Ba2HfSnO6 (space group Fm-3m) was studied in HSE, where its formation energy equals -2.9 eV per atom.

Within r²SCAN, Li2Pd2Sn (space group R3m) is found to have a formation energy of -0.5 eV per atom.

K2Na(SCN)3 (space group R3) was studied in r2SCAN, of the electrons alone, at long wavelengths, where its refractive index equals 1.584 and its birefringence equals 0.150.

Zr5Ru (space group P4/mmm) was studied in r2SCAN+rVV10, where its volume equals 21 Å³ per atom.

OsSn2 (space group I4/mcm) was studied in r²SCAN, where its largest atomic moment equals 0.62 μB, its magnetisation equals 0.00 T, its size of the spin polarisation at Fermi level equals 0.0 % and its lead of parallel spins over the best other order equals -9.6 meV per magnetic atom.

Hg2WTe2O8 (space group P-1) was studied in HSE, where its electronic permittivity equals 3.55, its lowest optical vibration at Γ equals 20 cm⁻¹ and its highest vibration at Γ, with the longitudinal shift equals 987 cm⁻¹.

RbPb2Nb3O10 (space group Pc) was studied in r²SCAN (remark: or more), where its electron mass in the heaviest direction equals 50 mₑ and its hole mass in the heaviest direction equals 50 mₑ.

Within r²SCAN, Sn3SeS2 (space group P21/c) is found to have a density of 5.20 g/cm³, an energy above competing phases of 4 meV/atom and a cohesive energy of 3.51 eV/atom.

Within r2SCAN+D4, LaAgSeCl2 (space group Cmcm) is found to have a formation energy of -1.9 eV per atom.

Within r²SCAN, ErSc3O6 (space group I212121) is found to have an electronic permittivity of 4.13, a lowest optical vibration at Γ of 106 cm⁻¹, a highest vibration at Γ, with the longitudinal shift of 698 cm⁻¹ and a mean frequency of the polar vibrations of 327 cm⁻¹.

Within r²SCAN, TlHCO2 (space group C2/c) (remark: without LO-TO splitting) is found to have a highest zone-center phonon of 2859 cm⁻¹.

Within r²SCAN, CrB-type HfAl is found to have a volume of 19 Å³ per atom.

Within r2SCAN+rVV10, In2HfCl6 (space group P-3m1) is found to have a volume of 27 Å³ per atom.

K5BiWO4 (space group R-3m) was studied in r²SCAN, where its electronic permittivity equals 4.66, its lowest optical vibration equals -57 cm⁻¹ and its highest vibration at Γ, with the longitudinal shift equals 964 cm⁻¹.

Within HSE06+D3, PdZrCl8 (space group P2) is found to have a theoretical least direct gap of 2.41 eV, a density of 3.18 g/cm³ and an energy above competing phases of 42 meV/atom.

TiTa2 (space group P-3m1) was studied in r²SCAN, where its formation energy equals 0.1 eV per atom.

Within r2SCAN+rVV10, Al4CrO5(OH)5 (space group Cmc21) is found to have a formation energy of -2.4 eV per atom.

Within at 0 K, r2SCAN, RbIO3 (space group Cmc21) is found to have a largest clamped Pockels coefficient r of 6.22 pm/V, a largest clamped n³r of 37.3 pm/V and a clamped n³r over the permittivity along the field in the best direction of 4.71 pm/V.

SrMg5Sb2As2 (space group P-3m1) was studied in r2SCAN+rVV10, where its formation energy equals -0.8 eV per atom.

Within r2SCAN+rVV10, from the optical spectrum, CsPd4Si4 (space group I4/m) is found to have a plasma energy of the free electrons of 3.03 eV.

Sm3(BO3)S3 (space group P-1) was studied in r2SCAN+rVV10, where its density equals 5.83 g/cm³ and its energy above competing phases equals -8 meV/atom.

Within r2SCAN, static, by perturbation theory, LiGeBO4 (space group I-4) is found to have a powder-averaged static d of 1.55 pm/V and a largest static d for like polarisations of 2.12 pm/V.

Cs2Te2 (space group Cmmm) was studied in r2SCAN+rVV10, where its formation energy equals -1.1 eV per atom.

CaGeN2 (space group I-42d) was studied in r²SCAN, where its electronic permittivity by r2SCAN equals 5.19.